Calculated properties

## YInBi2, slab model of the (110) surface, about 9 Å thick, with Lu for the outermost Y
GGA-PBEsol results
computed bandgap energy: 0.00 eV